Calculated properties

a-In-Zn-O (cation ratio In:Zn = 1:5), Zn atom (neighbours O at 1.90, 1.99 and 2.10 Å; H at 1.61 Å; nearest metal Zn at 2.63 Å; 1.61 Å from the defect) at an O vacancy holding one H (charge +1; as H on metal; the missing O was bonded to 1 In and 3 Zn; nearest metals Zn at 2.1 Å, Zn at 2.2 Å, Zn at 2.4 Å, In at 2.4 Å and Zn at 3.1 Å)
functional: HSE06 ΔSCF on r2SCAN geometries
remark: not checked against measurements; a learned potential made the glass; without the cell's charged background, about 0.2 eV higher per unit of positive charge
Zn 2p core-level shift (CLS) from the mean Zn binding energy in the pristine film: 0.30 eV

In-Ga-Zn oxide (amorphous, 1:2:1 metal atomic ratio), nearest metal to an H on metal at an O vacancy holding one H (charge -1; with two electrons trapped on metals)
functional: r2SCAN ΔSCF
remark: not checked against measurements; a learned potential made the glass; without the cell's charged background, about 0.2 eV higher per unit of positive charge; some sites may ionize in a larger cell; some sites include a lasting rearrangement of the glass; most sites are probably less stable than at charge +1
Zn 2p XPS binding-energy shift from the element's average in the defect-free film (mean over 9 Zn-occupied sites): 0.11 eV
minimum Zn 2p core-level binding-energy shift over 9 Zn sites (relative to the Zn mean in the defect-free film): -0.44 eV
Zn 2p core-level binding energy shift relative to the Zn average in the defect-free film (maximum over 9 sites where the atom is Zn): 0.38 eV
Zn 2p XPS binding energy shift from the zinc average of the defect-free film, mean of the 5 sites coordinated to 3 O and 1 H: 0.18 eV
Zn 2p XPS binding energy shift from the zinc average of the defect-free film, mean of the 4 sites coordinated to 4 O and 1 H: 0.03 eV

amorphous InGaZnO4 (cooled at 3 K/ps), Zn atom (neighbours O at 1.97, 1.99 and 2.02 Å; H at 1.66 Å; nearest metal Zn at 3.02 Å; 1.66 Å from the defect) at an O vacancy holding one H (charge -1; as H on metal; the missing O was bonded to 2 In and 2 Zn; nearest metals In at 1.7 Å, Zn at 1.9 Å, In at 2.1 Å, Zn at 2.4 Å and Ga at 3.4 Å)
functional: HSE06 ΔSCF on r2SCAN geometries
remark: not checked against measurements; a learned potential made the glass; it may ionize in a larger cell; metals trap two of the electrons, and in HSE06 such forms are almost never as stable as charge +1; without the cell's charged background, about 0.2 eV higher per unit of positive charge
Zn 2p core-level shift (CLS) from the mean Zn binding energy in the pristine film: 0.04 eV

In-Ga-Zn oxide (amorphous, 4:1:1 metal atomic ratio), Zn atom (neighbours O at 2.00, 2.02, 2.08, 2.12 and 2.13 Å; nearest metal In at 3.02 Å), pristine structure from quench run 7
functional: HSE06 ΔSCF on r2SCAN geometries
remark: not checked against measurements; a learned potential made the glass
Zn 2p core-level shift (CLS) from the mean Zn binding energy in the pristine film: -0.37 eV

In-Ga-Zn oxide (amorphous, 1:3:6 metal atomic ratio), metal with a share of the trapped electrons at interstitial H (charge -1; with two electrons trapped on metals)
functional: LAK ΔSCF on r2SCAN geometries
remark: not checked against measurements; a learned potential made the glass; without the cell's charged background, about 0.2 eV higher per unit of positive charge; some sites may ionize in a larger cell; most sites include a lasting rearrangement of the glass; most sites are probably less stable than at charge +1
minimum Zn 2p core-level binding-energy shift over 29 Zn sites (relative to the Zn mean in the defect-free film): -1.17 eV
Zn 2p core-level binding energy shift relative to the Zn average in the defect-free film (maximum over 29 sites where the atom is Zn): 0.41 eV

In-Ga-Zn oxide (amorphous, 1:4:1 metal atomic ratio), Zn atom (neighbours O at 1.91, 1.97, 2.02 and 2.13 Å; nearest metal In at 3.09 Å; 1.99 Å from the defect) at an O vacancy (charge +2; the missing O was bonded to 2 Ga and 1 Zn; nearest metals Zn at 2.0 Å, Ga at 2.4 Å, Ga at 3.0 Å, Zn at 3.5 Å and In at 3.6 Å)
functional: HSE06 ΔSCF on r2SCAN geometries
remark: not checked against measurements; a learned potential made the glass; without the cell's charged background, about 0.2 eV higher per unit of positive charge
Zn 2p core-level shift (CLS) from the mean Zn binding energy in the pristine film: 0.53 eV

In-Ga-Zn oxide (amorphous, 2:1:3 metal atomic ratio), Zn atom (neighbours O at 1.98, 2.04, 2.05 and 2.07 Å; nearest metal Ga at 2.86 Å; 2.27 Å from the defect) at an O vacancy (charge +2; the missing O was bonded to 1 In, 1 Ga and 2 Zn; nearest metals Zn at 2.1 Å, Zn at 2.3 Å, In at 2.4 Å, Ga at 2.4 Å and Zn at 3.3 Å)
functional: HSE06 ΔSCF on r2SCAN geometries
remark: not checked against measurements; a learned potential made the glass; without the cell's charged background, about 0.2 eV higher per unit of positive charge
Zn 2p core-level shift (CLS) from the mean Zn binding energy in the pristine film: 0.65 eV

amorphous Ga-Zn oxide (Ga:Zn = 5:1), Zn atom (neighbours O at 1.88, 1.91 and 2.03 Å; nearest metal Ga at 3.14 Å; 2.59 Å from the defect) at an O vacancy (charge +2; the missing O was bonded to 2 Ga and 1 Zn; nearest metals Ga at 2.1 Å, Ga at 2.5 Å, Zn at 2.6 Å, Ga at 2.9 Å and Ga at 3.3 Å)
functional: HSE06 ΔSCF on r2SCAN geometries
remark: not checked against measurements; a learned potential made the glass; includes a lasting rearrangement of the glass; without the cell's charged background, about 0.2 eV higher per unit of positive charge
Zn 2p core-level shift (CLS) from the mean Zn binding energy in the pristine film: 0.83 eV

a-In-Zn-O (cation ratio In:Zn = 1:3), Zn atom (neighbours O at 1.94, 1.96 and 2.10 Å; H at 1.57 Å; nearest metal Zn at 2.82 Å; 1.57 Å from the defect) at an O vacancy with one H 4.1 Å away (charge -1; as H on metal; the missing O was bonded to 1 In and 3 Zn; the metals nearest to the vacant site are In at 1.4 Å, Zn at 1.8 Å, Zn at 2.1 Å, Zn at 2.7 Å and Zn at 3.3 Å)
functional: LAK ΔSCF on r2SCAN geometries
remark: not checked against measurements; a learned potential made the glass; it may ionize in a larger cell; metals trap two of the electrons, and in HSE06 such forms are almost never as stable as charge +1; without the cell's charged background, about 0.2 eV higher per unit of positive charge
Zn 2p core-level shift (CLS) from the mean Zn binding energy in the pristine film: -0.12 eV

a-In-Zn-O (cation ratio In:Zn = 5:1), Zn atom (neighbours O at 1.97, 2.02, 2.04 and 2.11 Å; nearest metal In at 3.12 Å), pristine structure from quench run 5
functional: HSE06 ΔSCF on r2SCAN geometries
remark: not checked against measurements; a learned potential made the glass
Zn 2p core-level shift (CLS) from the mean Zn binding energy in the pristine film: 0.48 eV

zinc-blende ZnSe [F-43m], Se on Zn's site, charge 0, atom: Zn with 4 Se at 2.37 to 2.49 Å, 4.7 Å from the defect
functional: r2SCAN ΔSCF
remark: such values missed their lab check, which had only other elements
binding-energy shift of the Zn 2p photoemission peak from its position in the defect-free material: -0.26 eV
initial-state term of ΔE<sub>B</sub>(Zn 2p) (defective minus perfect crystal): -0.25 eV
final-state relaxation contribution to the Zn 2p BE shift from the perfect-lattice value: -0.01 eV

In-Ga-Zn oxide (amorphous, 2:1:2 metal atomic ratio), Zn atom (neighbours O at 1.90, 1.95, 2.00 and 2.02 Å; nearest metal Zn at 3.06 Å; 2.7 Å from the defect) at an O vacancy (charge +2; the missing O was bonded to 1 In, 1 Ga and 1 Zn; nearest metals Zn at 2.7 Å, Zn at 2.7 Å, Ga at 2.8 Å, In at 3.1 Å and Ga at 3.6 Å)
functional: r2SCAN ΔSCF
remark: not checked against measurements; a learned potential made the glass; includes a lasting rearrangement of the glass; without the cell's charged background, about 0.2 eV higher per unit of positive charge
Zn 2p core-level shift (CLS) from the mean Zn binding energy in the pristine film: 0.01 eV